With PBE, we obtain for ZrTiGeSi₃ in C2 a cell volume per atom of 15.9 Å³ per atom. Calculations on a (111)-oriented Cu3Au-type PtNi₃ surface (6.3 Å thick film) with PBE yield a work function φ of 5.15 eV. Calculations on an isolated sheet of Li₂TeO₃ in C2/c (number of layers: 2) with PBE+D3(BJ) yield an electron affinity of 2.10 eV. With r2SCAN+D3(BJ), we obtain for Ga₄Te₂SeS in Cm an E_form of -0.56 eV atom⁻¹. Calculations on TiVO₃ in R3̄ with PBEsol yield a maximum atom-resolved spin moment of 1.517 Bohr magnetons. Calculations on AuInSn₂ in P4/mmm with PBE yield a near-Fermi-level density of states (DOS, window half-width ≈ 0.2 eV) of 0.384 states/eV per atom. Calculations on neutral interstitial O (Oᵢ) in SiGe₃N₄O₂ in P1 (relative to the pure elements, supercell of 30 atoms) with revPBE (remark: doubtful: it includes the strain energy of another functional's geometry) yield a ΔEf of 1.41 eV. Calculations on the (100) surface of Ga4AlP5 in Imm2 (7.8 Å film) with PBE yield an ionisation energy of 5.45 eV. Calculations on an isolated sheet of WMoS₃Se in Cm (number of layers: 2) with GLLB-SC yield a harmonic mean of the directional hole effective masses of 1.177 m_e. Calculations on a (110)-oriented B2 CoAl surface in Pm3̄m (12.1 Å thick film) with MACE-MPA-0 (machine-learned potential) yield an E_surf of 2.10 J/m². With r2SCAN, we obtain for a (100)-oriented monoclinic NaNiO₂ surface (7.5 Å thick film) (remark: doubtful: the cell's symmetry or starting geometry may have kept it from a lower structure) a work function φ of 5.78 eV. Calculations on a (110)-oriented Rb₂BrI surface in P4/mmm (7.1 Å thick film) with PBE+D4 (remark: doubtful: it includes the strain energy of another functional's geometry) yield an E_surf of 0.12 J/m². Calculations on a Bi-for-Ge substitution (Bi_{Ge}) in GeSi₂C₂Sn in I4̄m2 (1 in every 5 substituted) with PBE+D3 (remark: doubtful: it includes the strain energy of another functional's geometry) yield a substitution energy of 2.08 eV. With PET-OMAD-S (machine-learned potential), we obtain for the (100) surface of BiAs in C2/m (10.8 Å film) an E_surf of 0.25 J/m². With r2SCAN, we obtain for CdZn₃SeSTe₂ in Cm a computed largest gap near EF of 1.206 eV and a computed electronic gap between occupied and empty levels of 1.206 eV. Calculations on a (112̄0)-oriented CoNi₂Si₆ surface in P3̄m1 (3.8 Å thick film) with PET-OMat-S (machine-learned potential) yield an E_surf of 1.37 J/m². With PET-OMat-S (machine-learned potential), we obtain for BaHfGe₂Cl in Cc a VRH shear modulus G of 17.26 GPa, an E_VRH of 44.14 GPa and a Hill-averaged Poisson ratio of 0.279. With MACE-MPA-0 (machine-learned potential), we obtain for a (110)-oriented Ta₂O₅ surface in Cmmm (3.7 Å thick film) an E_surf of 0.56 J/m². Calculations on the (001) surface plane of reidite (ZrSiO₄) in I4₁/a (10.6 Å thick film) with SevenNet-l3i5 (machine-learned potential) yield an E_surf of 0.90 J/m². With RPBE, we obtain for Ge₄HfSn₂SiO₁₆ in P1 (remark: doubtful: it includes the strain energy of another functional's geometry) an E_form of -1.77 eV atom⁻¹. With PBEsol, we obtain for a (100)-oriented Si₄C surface in I4̄m2 (7.0 Å thick film) a mean NN distance of 2.054 Å, a distance between the top and bottom atomic planes of the slab of 6.349 Å and a minimum nearest-neighbour distance of 1.844 Å. Calculations on W₄S₃Se₄Te in Cm with rev-vdW-DF2 yield an E_form of -0.63 eV atom⁻¹. Calculations on TiSiO₄ in Pmn2₁ with HSE06 yield a computed band gap of 3.17 eV. With HSE06, we obtain for a substitutional N impurity (N_{C}) in a sheet of C (biaxial strain ε∥ = +1.5%, N doping level 3.12%) (remark: doubtful) a total spin magnetic moment of the cell of 1 Bohr magnetons.